DFT (r2SCAN) gives BiSc₆S₄ (Cmcm, #63) a reflectance dip wavelength of 410 nm and a R at the reflectance dip of 22 %.
DFT (r2SCAN) predicts that Fe₃Rh (P4/mmm, #123) has a reflectance dip wavelength of 660 nm and a R at the reflectance dip of 54 %.
DFT (r2SCAN) gives CoAl₂ (P4/mmm, #123) a reflectance dip wavelength of 590 nm and a R at the reflectance dip of 29 %.
DFT (r2SCAN) gives LaCuPb (P6₃/mmc, #194) a reflectance dip wavelength of 410 nm and a R at the reflectance dip of 40 %.